Relaxed structures from a DFT study of acetylacetone (enol) adsorbed on Ge(111), with one H on each top Ge atom

They can include metastable forms and reference structures, such as a clean host or a free molecule. Learned potentials proposed many of the starting structures, and made any amorphous part.

A slab (C5Ge54H26O2), relaxed in r2SCAN+rVV10 with the first 27 atoms held:
87
Lattice="11.9997 0 0 -5.9999 10.3921 0 0 0 31" pbc="T T F"
H 0 0 5
H 4 0 5
H 8 0 5
H -2 3.464 5
H 2 3.464 5
H 6 3.464 5
H -4 6.928 5
H 0 6.928 5
H 4 6.928 5
Ge 0 0 6.541
Ge 4 0 6.541
Ge 8 0 6.541
Ge -2 3.464 6.541
Ge 2 3.464 6.541
Ge 6 3.464 6.541
Ge -4 6.928 6.541
Ge 0 6.928 6.541
Ge 4 6.928 6.541
Ge 0 2.309 7.358
Ge 4 2.309 7.358
Ge 8 2.309 7.358
Ge -2 5.773 7.358
Ge 2 5.773 7.358
Ge 6 5.773 7.358
Ge -4 9.237 7.358
Ge 0 9.237 7.358
Ge 4 9.237 7.358
Ge 0.007 2.305 9.796
Ge 3.999 2.305 9.796
Ge 8 2.307 9.79
Ge -1.998 5.772 9.794
Ge 2.002 5.771 9.794
Ge 6.002 5.772 9.793
Ge -3.997 9.239 9.798
Ge 0 9.235 9.795
Ge 4.003 9.234 9.794
Ge 2.005 1.152 10.632
Ge 6.003 1.152 10.608
Ge 10.002 1.153 10.6
Ge 0.003 4.615 10.609
Ge 4.004 4.615 10.609
Ge 8.003 4.614 10.604
Ge -1.998 8.08 10.616
Ge 2.003 8.08 10.61
Ge 6.005 8.079 10.615
Ge 6.004 1.149 13.046
Ge 10.005 1.149 13.033
Ge 0.009 4.614 13.048
Ge 4.003 4.612 13.047
Ge 8.002 4.614 13.04
Ge 2.008 1.153 13.081
Ge -1.996 8.08 13.058
Ge 2.003 8.079 13.051
Ge 6.01 8.078 13.057
Ge -1.995 3.457 13.818
Ge 2.007 3.467 13.847
Ge 6.007 3.458 13.828
Ge -3.99 6.915 13.837
Ge 0.005 6.921 13.833
Ge 4.006 6.921 13.826
Ge -1.985 10.386 13.847
Ge 2.008 10.391 13.826
Ge 5.998 10.389 13.83
H 8.019 0.002 15.37
H 11.931 0.001 15.367
H 2.013 3.495 15.384
H 6.012 3.46 15.371
H 9.999 3.45 15.363
H 0.012 6.916 15.377
H 3.999 6.916 15.371
H 8.017 6.882 15.375
H -1.931 10.384 15.384
H -3.744 10.179 16.908
H 5.952 7.463 17
O -4.022 9.19 17.03
O 2.053 1.257 17.06
H -0.135 2.98 17.081
C 0.964 1.277 17.685
C -5.157 9.25 17.688
C 0.336 2.603 17.994
C 6.206 7.936 17.953
C 0.302 0.069 18.056
H 1.107 3.319 18.278
H 6.914 7.274 18.456
H 11.363 0.098 18.589
H 5.305 8.039 18.551
H -0.426 2.533 18.769

A slab (C5Ge54H26O2), relaxed in r2SCAN+rVV10 with the first 27 atoms held:
87
Lattice="11.9997 0 0 -5.9999 10.3921 0 0 0 31" pbc="T T F"
H 0 0 5
H 4 0 5
H 8 0 5
H -2 3.464 5
H 2 3.464 5
H 6 3.464 5
H -4 6.928 5
H 0 6.928 5
H 4 6.928 5
Ge 0 0 6.541
Ge 4 0 6.541
Ge 8 0 6.541
Ge -2 3.464 6.541
Ge 2 3.464 6.541
Ge 6 3.464 6.541
Ge -4 6.928 6.541
Ge 0 6.928 6.541
Ge 4 6.928 6.541
Ge 0 2.309 7.358
Ge 4 2.309 7.358
Ge 8 2.309 7.358
Ge -2 5.773 7.358
Ge 2 5.773 7.358
Ge 6 5.773 7.358
Ge -4 9.237 7.358
Ge 0 9.237 7.358
Ge 4 9.237 7.358
Ge 0.003 2.31 9.794
Ge 4.003 2.309 9.793
Ge 8.003 2.308 9.794
Ge -1.995 5.771 9.795
Ge 2.002 5.776 9.798
Ge 6.002 5.771 9.794
Ge -3.995 9.236 9.789
Ge 0.006 9.234 9.796
Ge 3.998 9.235 9.796
Ge 2.005 1.152 10.604
Ge 6.003 1.152 10.607
Ge 10.005 1.152 10.608
Ge 0.006 4.617 10.616
Ge 4.003 4.616 10.615
Ge 8.005 4.617 10.61
Ge -1.996 8.081 10.607
Ge 2.002 8.081 10.632
Ge 6.006 8.083 10.598
Ge 6.007 1.15 13.045
Ge 2.009 1.153 13.04
Ge 10.002 1.152 13.047
Ge -1.992 8.079 13.045
Ge 6.007 8.079 13.032
Ge 0.008 4.618 13.058
Ge 4.003 4.616 13.056
Ge 8.009 4.617 13.05
Ge 2.002 8.084 13.082
Ge 8.006 0.006 13.845
Ge -1.99 3.459 13.833
Ge 2.006 3.454 13.838
Ge 6.009 3.459 13.825
Ge -3.994 6.928 13.825
Ge -0.001 6.924 13.847
Ge 4.017 6.928 13.828
Ge -5.99 10.387 13.817
Ge -1.993 10.388 13.828
H 8.001 0.037 15.382
H 2.006 3.422 15.377
H -1.994 3.453 15.377
H 6.021 3.452 15.37
H -4.001 6.931 15.369
H -0.053 6.92 15.384
H 4.093 6.936 15.364
H -5.98 10.379 15.362
H -1.993 10.39 15.371
H 1.768 6.75 16.898
H 4.135 4.092 16.995
O 2.069 5.768 17.026
O 1.937 8.223 17.035
H 4.16 9.958 17.056
C 3.205 5.86 17.678
C 3.027 8.275 17.656
C 3.877 4.564 17.947
C 3.717 7.086 18.037
C 3.628 9.616 17.95
H 2.84 10.339 18.156
H 3.191 3.888 18.461
H 4.781 4.695 18.538
H 4.657 7.143 18.565
H 4.341 9.58 18.773

A slab (C5Ge54H26O2), relaxed in r2SCAN+rVV10 with the first 27 atoms held:
87
Lattice="11.9997 0 0 -5.9999 10.3921 0 0 0 31" pbc="T T F"
H 0 0 5
H 4 0 5
H 8 0 5
H -2 3.464 5
H 2 3.464 5
H 6 3.464 5
H -4 6.928 5
H 0 6.928 5
H 4 6.928 5
Ge 0 0 6.541
Ge 4 0 6.541
Ge 8 0 6.541
Ge -2 3.464 6.541
Ge 2 3.464 6.541
Ge 6 3.464 6.541
Ge -4 6.928 6.541
Ge 0 6.928 6.541
Ge 4 6.928 6.541
Ge 0 2.309 7.358
Ge 4 2.309 7.358
Ge 8 2.309 7.358
Ge -2 5.773 7.358
Ge 2 5.773 7.358
Ge 6 5.773 7.358
Ge -4 9.237 7.358
Ge 0 9.237 7.358
Ge 4 9.237 7.358
Ge 0.002 2.306 9.794
Ge 4.001 2.306 9.793
Ge 8.003 2.308 9.794
Ge -1.999 5.77 9.795
Ge 2.004 5.769 9.794
Ge 6.003 5.774 9.798
Ge -4.001 9.233 9.796
Ge 0.001 9.233 9.789
Ge 4.007 9.233 9.796
Ge 6.003 1.148 10.6
Ge 2.003 1.15 10.61
Ge 10.003 1.15 10.61
Ge 0.003 4.615 10.611
Ge 4.006 4.613 10.613
Ge 8.003 4.615 10.616
Ge -1.996 8.08 10.607
Ge 2.002 8.08 10.599
Ge 6.005 8.079 10.634
Ge 2.002 1.146 13.049
Ge 6.002 1.147 13.034
Ge 10.009 1.149 13.049
Ge -1.996 8.077 13.044
Ge 2.005 8.075 13.033
Ge 0.003 4.614 13.051
Ge 4.01 4.611 13.054
Ge 8.004 4.615 13.058
Ge 6.008 8.08 13.084
Ge 6.01 3.447 13.831
Ge -1.994 3.456 13.834
Ge 2.006 3.457 13.827
Ge -3.984 6.921 13.847
Ge 0.008 6.926 13.826
Ge 3.997 6.921 13.829
Ge -1.993 10.385 13.826
Ge 2.004 10.384 13.815
Ge 0.006 0.001 13.85
H 0.01 0.029 15.388
H 6.02 3.405 15.369
H -1.988 3.451 15.377
H 2.002 3.453 15.372
H -3.924 6.921 15.384
H 0.017 6.93 15.369
H 3.925 6.916 15.365
H -1.983 10.388 15.37
H 1.992 10.381 15.361
H 6.259 6.677 16.869
H 4.059 3.863 16.982
O 6.029 5.673 16.988
O 5.995 8.129 17.029
H 3.682 9.716 17.087
C 4.903 5.677 17.663
C 4.913 8.098 17.667
C 4.33 4.334 17.932
C 4.313 6.861 18.044
C 4.225 9.392 17.98
H 4.964 10.159 18.207
H 5.083 3.695 18.398
H 3.448 4.392 18.564
H 3.381 6.846 18.591
H 3.51 9.296 18.796
